Computed values

CCCCC on the (10-15) surface of ruthenium | r2SCAN+rVV10//rev-vdW-DF2 (remark: the same calculation in rev-vdW-DF2 missed its lab check) | energy of formation from CH4(g) and H2(g) 7.29 eV
Si (silicon) [Fd-3m, cubic], chlorine interstitial at the extrinsic Frank partial, Burgers vector 1/3⟨111⟩, line along ⟨110⟩, fault plane (111), core structure: 5/7 ring, with every atom fourfold, one defect per 15.4 Å of line | HSE06 on r2SCAN geometries (remark: not checked against measurements) | most stable charge state at the dislocation core with the Fermi level at mid-gap 1 e | lowest-formation-energy charge state in the bulk crystal, E_F at midgap 1 e | charge transition level ε(+1/0) in the bulk, relative to the VBM 1.10 eV
β-Si3N4(0001) (6.0 NH2/nm², 6.0 NH/nm²), N atom (in C4H14N3Zr; bonded to 2 H and Zr; accepting an H bond from N) of the adsorbed product of the step N-Zr(NMe2)3* + NH3 → N-Zr(NH2)(NMe2)2* + HNMe2 (earlier: Zr(NMe2)4 binds at N-H and loses NMe2 as HNMe2), adsorbate coverage of 0.67 per nm² | PBEsol ΔSCF on r2SCAN+rVV10 geometries (remark: not checked against measurements; the product may have lower forms) | shift in N 1s core ionisation energy relative to nitrogen attached to 3 H in NH3 gas -4.39 eV
Ag(111) under 1.5% of biaxial compression | r2SCAN+rVV10 | d-band center of surface-layer Ag relative to the Fermi level -4.51 eV
4H-SiC, Er on C's site, on the 2a site with 4 Si neighbours at a mean 1.89 Å | DD-RSH-CAM (remark: a further charge may be stable; this method missed its lab check) | lowest charge state that is stable -1 e
hydroxylated m-ZrO2 (-111) surface, bridging OH density 4.5 nm⁻², following replacement of 0.8 OH nm⁻² by Cl, 1.33 nm² supercell | r2SCAN+rVV10 | initial mean Bader charge of surface Zr later bonded to 1 added Cl 2.67 e | ⟨q_Bader⟩ after modification, surface Zr coordinated by 1 added Cl 2.64 e | mean Zr–O back-bond length before modification, for back bonds that stay intact, surface Zr bonded to 1 of the added Cl 2.177 Å | mean Zr–O back-bond length after modification, intact back bonds of surface Zr bonded to 1 added Cl 2.163 Å
H2S adsorbed on α-cristobalite SiO2(101) with 4.9 OCH3 per nm², associative (non-dissociative) adsorption at 0.61 nm⁻² | r2SCAN+rVV10 (remark: distant slab atoms move, so it may depend on the cell's size) | net charge of the adsorbed species by Bader partitioning 0.01 e | VL shift upon adsorption 0.27 eV
the aqueous cleavage of the Si-Br bond of SiH(SiH3)2-Br (a cluster model of silicon after a halogen's etch) by OH⁻, 3 further explicit waters, etchant at 1 mol/L, direct path with no adduct | r2SCAN-D4/SMD//B3LYP-D4 (remark: this method missed its lab check; no saddle was found, so a constrained structure stands in for it) | Gibbs free energy of the transition state (Si–O formation, Si–Br cleavage and H transfer) relative to the separated reactants at 25 °C 35.3 kJ/mol
180°-twisted PtSe2 bilayer with AbC AcB stacking, under 4 GPa of vertical compressive stress, atomic planes lettered upward, capitals mark anions | rev-vdW-DF2 (remark: not checked against measurements; sensitive to the choice of valence shells) | vertical separation between the closest atomic planes of neighboring layers 2.470 Å
amorphous InGaZnO4, O atom (bonded to 1 In and 2 Ga; 2.46 Å from the defect) at an O vacancy holding one H (charge -1; as H on metal; the missing O was bonded to 1 In, 1 Ga and 1 Zn; nearest metals In at 1.9 Å, Ga at 2.1 Å, Zn at 2.1 Å, Ga at 2.8 Å and Ga at 3.2 Å) | DFT-r2SCAN (remark: not checked against measurements; a learned potential made the glass; it may ionize in a larger cell; metals trap two of the electrons, and in HSE06 such forms are almost never as stable as charge +1; without the cell's charged background, about 0.2 eV higher per unit of positive charge; with the core hole its sign may differ) | initial-state O 1s core-level shift (CLS) from the mean O binding energy in the defect-free film -0.18 eV | defect-induced initial-state shift in the O 1s binding energy of the same atom -0.04 eV
HfZrO4 (HZO) [Pc, monoclinic], Sr_Hf defect, polar orthorhombic phase, Hf and Zr in alternate (001) planes, charge -2, atom: Zr with 7 O at 1.99 to 2.36 Å, 3.7 Å from the defect | DFT-r2SCAN | ground-state q_Bader(Zr) 2.65 e | change in Zr Bader charge relative to the perfect crystal -0.02 e
CoSi2 (cobalt disilicide) [Fm-3m, cubic], freestanding 0.92 nm (111) film, 9 atomic planes, both surfaces ending in Si 0.77 Å above the adjacent Co plane as cut | RPBE on rescaled r2SCAN geometries (remark: not checked against measurements) | energy per atom relative to the bulk crystal at 0 K 0.240 eV per atom | effective surface energy γ_eff at 0 K (excess energy per nominal area) 1.38 J m-2
the reactant complex of the gas-phase reaction Al(CH3)3 + cyclo[OSiH2OSiH2] → Al(OSiH2OSiH2CH3)(CH3)2, singlet; second reactant: a molecular model of a siloxane ring of two Si; surface modeled: silica | PW6B95-D3(BJ)//ωB97X-D3(BJ) (remark: not checked against measurements) | enthalpy change from the free reactants at 298 K -79.3 kJ/mol
TiN (titanium nitride) [Fm-3m, cubic], freestanding 0.64 nm (100) film, slab of 3 atomic layers, ordered N adlayer (5.6 atoms/nm²) on the top surface, 300 K, transport along [001] | DFT-r2SCAN (remark: not checked against measurements; the adsorbed layer is unstable against desorbing as molecules) | ballistic-limit G/W (chemical potential shift Δμ = -0.2 eV) 5.84 G₀/nm | ballistic-limit G/W (chemical potential shift Δμ = -0.1 eV) 6.74 G₀/nm | ballistic-limit G/W (chemical potential shift Δμ = +0.1 eV) 6.82 G₀/nm | ballistic-limit G/W (chemical potential shift Δμ = +0.2 eV) 7.53 G₀/nm
monoclinic (P21/c) HfO2 with Gd on 6.25% of the cation sites and compensating vacancies on 1.56% of the O sites, clamped to the polar phase's (111) plane at +3% biaxial strain, in its own lowest orientation, one quasi-random Hf30Gd2O63 cell | r2SCAN+rVV10 (remark: not checked against measurements) | average low-frequency dielectric constant at constant strain 18.3 | out-of-plane static dielectric constant (constant strain, long axis ~55° and twofold axis ~55° from the film normal, normal inside the obtuse angle) 18.4 | ε_∞ (mean) 4.62 | lowest principal clamped static permittivity ε^S 15.2 | intermediate principal value of the clamped static dielectric tensor 19.1 | highest principal static relative permittivity at constant strain 20.5
HCN(a) → CN(a) + H(a) on the Cu(111) facet | harmonic transition-state theory on r2SCAN+rVV10//rev-vdW-DF2 (remark: the same calculation in rev-vdW-DF2 missed its lab check on barriers) | 200 °C forward rate constant, log10(k/s⁻¹) 5.8 | 300 °C forward rate constant, log10(k/s⁻¹) 7.1 | 400 °C forward rate constant, log10(k/s⁻¹) 8.0 | log10(k_rev/s⁻¹) at 300 °C, per site at unit coverages 1.5 | log10 of the reaction probability per gas-surface collision at 300 °C -3.6